[HSE06 ΔSCF on r²SCAN+rVV10 geometries] Ge(100)-(2×1), with one H on each dimer atom, surface Ge atom (bonded to 3 Ge, and to C of the adsorbate; level with the adsorbate-free surface's top heavy atom) beside the adsorbed product of the step Ge-H* + ZnEt2 → Ge-Et* + ZnHEt, coverage 0.78 per nm² (remark: a 3p hole stands in for the 3d one; the product may have lower forms): BE(Ge 3d5/2) relative to E_vac of the surface prior to adsorption (single-line experimental calibration) = 33.78 eV, Ge 3d5/2 CLS relative to the substrate component = 0.07 eV
[HSE06 ΔSCF on r²SCAN+rVV10 geometries] Si₀.₅Ge₀.₅(100)-(2×1) slab whose dimer atoms each carry one Cl, surface Ge atom (bonded to 3 Si, and to N of the adsorbate; 2.1 Å below the adsorbate-free surface's top heavy atom) beside intact adsorbed pyridine, adsorbed at an areal density of 0.82/nm² (remark: one random arrangement of the alloy; a 3p hole stands in for the 3d one; a bond of the surface opens): BE(Ge 3d5/2) relative to E_vac of the surface prior to adsorption (single-line experimental calibration) = 35.91 eV, Ge 3d5/2 CLS relative to the substrate component = 0.79 eV